Calculated properties

We ran DFT (LDA) on Ag3Pt5 in Amm2 (remark: doubtful: it includes the strain energy of another functional's geometry) and found that its ΔH_f is 0.08 eV/atom.

We ran r²SCAN+rVV10 on Hf2Zr2As in P-3m1 and found that its ΔH_f is -0.34 eV/atom.

We ran SOGGA on Zr6Zn4InSn in I4/mmm and found that its ΔH_f is -0.35 eV/atom.

When TiNi4Cu in F-43m is calculated with DFT (LDA), the ΔH_f is -0.28 eV/atom.

We ran DFT (LDA) on Mg2NiCu in Fm-3m and found that its ΔH_f is -0.10 eV/atom.

We ran r²SCAN+rVV10 on NbNi6Cd in P4/mmm and found that its ΔH_f is -0.11 eV/atom.

Experiment gives FeSb2 (Pnnm) a formation enthalpy of -15.1 kJ/mol (298 K). We ran hybrid DFT (HSE06) on iron diantimonide in I4/mcm (remark: doubtful) and found that its ΔH_f is 0.13 eV/atom.

When Li2GeSe2Te in Imm2 is calculated with hybrid DFT (HSE06), the ΔH_f is -0.81 eV/atom.

We ran mBEEF on Cs2KRbAu4Se4 in Imm2 and found that its ΔH_f is -0.91 eV/atom.

We ran DFT (r2SCAN) on BaRhCoP2 in I-4m2 and found that its ΔH_f is -0.95 eV/atom.

We ran DFT-PBEsol on In5N2PAs2 in R3m and found that its ΔH_f is 0.08 eV/atom.

When CaGaPO in P3m1 is calculated with DFT-PBEsol, the ΔH_f is -1.67 eV/atom.

We ran optPBE-vdW on TiRuW2N4 in Pmm2 (remark: doubtful: it includes the strain energy of another functional's geometry) and found that its ΔH_f is -0.47 eV/atom.

We ran DFT-PBEsol on K2CdTiO4 in I-4 and found that its ΔH_f is -2.09 eV/atom.

We ran PET-OMat-S (machine-learned potential) on Cd4SnS5 in I4/mmm and found that its ΔH_f is -0.48 eV/atom.

When K4TeSe in P4/mmm is calculated with DFT-PBEsol, the ΔH_f is -1.03 eV/atom.

When CuSnAs2 in I-42d is calculated with DFT (r2SCAN), the ΔH_f is -0.04 eV/atom.

We ran DFT (LDA) on GeSn2SiO8 in Cmm2 (remark: doubtful: it includes the strain energy of another functional's geometry) and found that its ΔH_f is -2.21 eV/atom.

We ran PET-OMat-S (machine-learned potential) on Mo2BGe in P63/mmc and found that its ΔH_f is -0.25 eV/atom.

When LiZn3 in P63/mmc is calculated with hybrid DFT (HSE06), the ΔH_f is -0.15 eV/atom.

When PdAu7 in Fm-3m is calculated with DFT (LDA), the ΔH_f is -0.04 eV/atom.

When PtIrSi in F-43m is calculated with DFT (r2SCAN), the ΔH_f is -0.74 eV/atom.

We ran DFT (r2SCAN) on K3RbAg2Bi2 in Pm and found that its ΔH_f is -0.42 eV/atom.

We ran DFT-PBEsol on FrPtClF5 in Cm and found that its ΔH_f is -1.61 eV/atom.